Computed values

| Compound | Space group | System | Functional | Result |
|---|---|---|---|---|
| InSbS3 | - | sheet | PBEsol | ⟨dNN⟩ 2.507 Å; z_max − z_min of the atomic positions 6.548 Å; lattice constant a 3.718 Å; unit-cell parameter b 14.38 Å; average distance from the In site to its 3 nearest neighbors 2.478 Å |
| LaLuO3 | P3m1 | on the lattice of LaScO3 | r²SCAN | ⟨dNN⟩ 2.265 Å; average distance from the Lu site to its 4 nearest neighbors 2.170 Å |